Simulation summary

monoclinic Cd2 Rb2 Se1 Te2 (C2/m, No. 12) / r²SCAN+rVV10 / mean Bader charge (Rb): 0.80 e / mean Bader charge (Cd): 0.64 e / mean Bader charge (Te): -0.88 e / mean Bader charge (Se): -1.13 e
monoclinic As1 Cr2 S6 Tl2 (C2/m, No. 12) / r²SCAN / electrons per atom (filled shells, Tl 6s): 1.8 / band centre from the valence band top (filled shells, Tl 6s): -4.89 eV / electrons per atom (filled shells, Tl 6p): 0.9 / electrons per atom (filled shells, Cr 3d): 4.7 / band centre from the valence band top (filled shells, Cr 3d): -2.23 eV / electrons per atom (filled shells, As 4s): 1.8